Simulation summary

Crystal & System & Functional & Remark & Core-level N 1s binding-energy shift (relative to N bonded to 2 C and Hf in gaseous Hf(NEt2)4) [eV] & Initial-state part of the N 1s shift (relative to N bonded to 2 C and Hf in gaseous Hf(NEt2)4) [eV] & Final-state (screening) part of the N 1s shift (relative to N bonded to 2 C and Hf in gaseous Hf(NEt2)4) [eV] \\
\hline
α-cristobalite SiO$_{2}$(101) surface with 4.9 single silanol groups per nm² & N atom (in C8H21HfN2; bonded to 2 C and Hf; one of 2 alike) of the adsorbed product of the step O-Hf(NEt2)3* → O-HfH(NEt2)2* + EtN=CHMe (earlier: Hf(NEt2)4 binds at O-H and loses NEt2 as HNEt2), coverage 0.61 per nm² & r²SCAN ΔSCF on r²SCAN+rVV10 geometries & not checked against measurements; the product may have lower forms & 0.19 & 0.66 & -0.47 \\